Simulation summary

1. bare bixbyite In2O3(111), surface O atom (bonded to O and 2 In; 0.2 Å below the adsorbate-free surface's top heavy atom) beside reacted F2 (split into 2 × F (on In)), coverage 0.56 per nm²: PBEsol ΔSCF on r²SCAN+rVV10 geometries (remark: its lab check passed, but had no case like this; other products may be lower; less sure, as electrons probably drifted into a level that the hole pulls down) core-level O 1s binding energy (from the vacuum level of the adsorbate-free surface, calibrated to one measured line) 537.08 eV, core-level O 1s binding-energy shift (relative to the substrate's own line) 1.97 eV
2. silicon (100) surface (2×1) whose dimers each carry one hydrogen atom and one OH group, with all the groups on the same side of the row, O atom (in a molecule with no bond to the surface; bonded to H and S; donating an H bond to O) of intact adsorbed MeSO3H, coverage 0.85 per nm²: HSE06 ΔSCF on r²SCAN+rVV10 geometries (remark: its lab check passed, but had no case like this; the surface is metastable, as it has a lower form; at best metastable, as a reacted form is lower) core-level O 1s binding energy (from the vacuum level of the adsorbate-free surface, calibrated to one measured line) 538.20 eV
3. hydroxylated monoclinic HfO2(-111), with 2.3 terminal OH, 2.3 bridging OH and 2.3 H2O per nm², O atom (bonded to H and C, and to Hf of the surface) of intact adsorbed MeOH, coverage 0.76 per nm²: PBEsol ΔSCF on r²SCAN+rVV10 geometries (remark: its lab check passed, but had no case like this) core-level O 1s binding energy (from the vacuum level of the adsorbate-free surface, calibrated to one measured line) 538.64 eV, core-level O 1s binding-energy shift (relative to the substrate's own line) 3.76 eV
4. O-covered Mo(110) (0.50 ML, threefold sites, 2×1), O atom (in C4H10O3P; bonded to P, and to 2 Mo of the surface) of reacted BuPO3H2 (split into C4H10O3P (on Mo) and H (on O)), coverage 0.55 per nm²: RPBE ΔSCF on r²SCAN+rVV10 geometries (remark: its lab check passed, but had no case like this; other products may be lower) core-level O 1s binding energy (from the Fermi level, calibrated to one measured line) 531.72 eV
5. hydroxylated (001) face of monoclinic-phase ZrO2 bearing 7.5 bridging OH groups per square nanometer, surface O atom (bonded to 2 Zr, and to Hf of the adsorbate; 0.7 Å below the adsorbate-free surface's top heavy atom; one of 2 alike) beside the adsorbed product of the step O-H* + Hf(NMe2)4 → O-Hf(NMe2)3* + HNMe2, coverage 0.93 per nm²: HSE06 ΔSCF on r²SCAN+rVV10 geometries (remark: its lab check passed, but had no case like this; the product may have lower forms) core-level O 1s binding energy (from the vacuum level of the adsorbate-free surface, calibrated to one measured line) 534.65 eV, core-level O 1s binding-energy shift (relative to the substrate's own line) -0.40 eV
6. clean Rh(111) surface, O atom (bonded to C; one of 3 alike) of intact adsorbed Co(CO)3(NO), coverage 1.01 per nm²: PBEsol ΔSCF on r²SCAN+rVV10 geometries (remark: its lab check passed, but had no case like this; at best metastable, as a reacted form is lower) core-level O 1s binding energy (from the Fermi level, calibrated to one measured line) 531.32 eV
7. clean Ir(111) surface, O atom (in C5O5W; bonded to C; O-C 1.14 Å; one of 3 alike) of the adsorbed product of the step W(CO)6 → W(CO)5* + CO*, coverage 0.98 per nm²: r²SCAN ΔSCF on r²SCAN+rVV10 geometries (remark: its lab check passed, but had no case like this; the product may have lower forms) core-level O 1s binding energy (from the Fermi level, calibrated to one measured line) 532.11 eV
8. fluorinated anatase TiO2(101), with 5.2 terminal F and 5.2 bridging F per nm², surface O atom (bonded to 2 Ti; 3.5 Å below the adsorbate-free surface's top heavy atom) beside intact adsorbed acetylacetone (enol), coverage 0.86 per nm²: r²SCAN ΔSCF on r²SCAN+rVV10 geometries (remark: its lab check passed, but had no case like this; a bond of the surface opens) core-level O 1s binding energy (from the vacuum level of the adsorbate-free surface, calibrated to one measured line) 537.00 eV, core-level O 1s binding-energy shift (relative to the substrate's own line) -0.34 eV, initial-state part of the O 1s shift (relative to the substrate's own line) -0.31 eV, final-state (screening) part of the O 1s shift (relative to the substrate's own line) -0.03 eV
9. α-quartz SiO2(10-10) with 7.6 vicinal silanols per nm², surface O atom (bonded to H, and to O of the adsorbate; accepting an H bond from O, donating an H bond to O; 0.5 Å above the adsorbate-free surface's top heavy atom) beside reacted atomic O (turned into HO2 (with OH from the slab, on Si)), coverage 0.76 per nm²: PBEsol ΔSCF on r²SCAN+rVV10 geometries (remark: its lab check passed, but had no case like this; other products may be lower; less sure, as electrons probably drifted into a level that the hole pulls down) core-level O 1s binding energy (from the vacuum level of the adsorbate-free surface, calibrated to one measured line) 539.75 eV, core-level O 1s binding-energy shift (relative to the substrate's own line) 1.68 eV
10. α-Al2O3(0001) with mixed termination after chlorination, 5.1 terminal Cl and 5.1 bridging OH per square nanometre, surface O atom (bonded to 3 Al, and to Si of the adsorbate; 2.6 Å below the adsorbate-free surface's top heavy atom) beside the adsorbed product of the step O-H* + SiH2(NEt2)2 → O-SiH2(NEt2)* + HNEt2, coverage 0.73 per nm²: PBEsol ΔSCF on r²SCAN+rVV10 geometries (remark: its lab check passed, but had no case like this; the product may have lower forms) core-level O 1s binding energy (from the vacuum level of the adsorbate-free surface, calibrated to one measured line) 538.76 eV, core-level O 1s binding-energy shift (relative to the substrate's own line) 0.72 eV
11. (0001) face of wurtzite-structure ZnO after hydroxylation, carrying 5.6 OH bridges per nm², surface O atom (bonded to 2 Zn, and to Sn of the adsorbate; 0.2 Å above the adsorbate-free surface's top heavy atom) beside the adsorbed product of the step O-H* + Sn(OMe)4 → O-Sn(OMe)3* + MeOH, coverage 0.92 per nm²: PBEsol ΔSCF on r²SCAN+rVV10 geometries (remark: its lab check passed, but had no case like this; the slab has an unscreened polarization field; the slab's own field lowers the top's lines by roughly 0.2 eV against the substrate's; the product may have lower forms) core-level O 1s binding energy (from the vacuum level of the adsorbate-free surface, calibrated to one measured line) 532.91 eV, core-level O 1s binding-energy shift (relative to the substrate's own line) -0.61 eV
12. Mo(110)/monoclinic HfO2(010)/Mo(110) with an excess of 5.6 O atoms nm⁻², O atom (bonded to 3 Hf at 2.07 to 2.13 Å; 2.3 Å from the defect's centre; 3.7 Å into the monoclinic HfO2(010) from the electrode's outer plane) at an O vacancy (1.7 Å into the monoclinic HfO2(010) from the electrode's outer plane) in a stack: PBEsol ΔSCF on r²SCAN geometries (remark: atoms' shifts narrowly missed their lab check; one small model of the interface; the oxide's binding energies are probably too high) core-level O 1s binding energy (from the Fermi level, calibrated to one measured line) 531.03 eV
13. zinc-blende ZnS(110) at one H2S per top Zn, of which 1/3 have split into SH and H, O atom (bonded to S and Zn of the surface) of reacted O3 (split into HO2 (with H from the slab, on S) and HOS (with SH from the slab, on Zn)), coverage 0.82 per nm²: HSE06 ΔSCF on r²SCAN+rVV10 geometries (remark: its lab check passed, but had no case like this; the surface is metastable, as it has a lower form; other products may be lower) core-level O 1s binding energy (from the vacuum level of the adsorbate-free surface, calibrated to one measured line) 537.58 eV
14. Ru(0001)-p(2×2)-O (θ = 1/4, hcp sites), O atom (bonded to C, and to Ru of the surface; one of 3 alike) of intact adsorbed Cr(CO)6, coverage 0.99 per nm²: PBEsol ΔSCF on r²SCAN+rVV10 geometries (remark: its lab check passed, but had no case like this; at best metastable, as a reacted form is lower) core-level O 1s binding energy (from the Fermi level, calibrated to one measured line) 531.25 eV
15. bare Si0.5Ge0.5(100), with buckled dimers (p(2×2)), O atom (bonded to C) of intact adsorbed CO2, coverage 0.82 per nm²: PBEsol ΔSCF on r²SCAN+rVV10 geometries (remark: one random arrangement of the alloy; less sure, as electrons probably drifted into a level that the hole pulls down) core-level O 1s binding energy (from the vacuum level of the adsorbate-free surface, calibrated to one measured line) 536.13 eV
16. germanium (100) surface (2×1) whose dimers each carry one hydrogen atom and one OH group, with all the groups on the same side of the row, surface O atom (bonded to Ge, and to Si of the adsorbate; level with the adsorbate-free surface's top heavy atom) beside the adsorbed product of the step O-H* + Si2Cl6 → O-Si(SiCl3)Cl2* + HCl (SiCl3 = trichlorosilyl), coverage 0.78 per nm²: HSE06 ΔSCF on r²SCAN+rVV10 geometries (remark: its lab check passed, but had no case like this; the product may have lower forms) core-level O 1s binding energy (from the vacuum level of the adsorbate-free surface, calibrated to one measured line) 536.06 eV